ordered Cs0.75K0.25Cl [Pm-3m]
functional: r2SCAN meta-GGA
remark: doubtful: it includes the strain energy of another functional's geometry
energy of mixing ΔE_mix (reference states: KCl and CsCl, both in space group Fm-3m): 30.42 meV per atom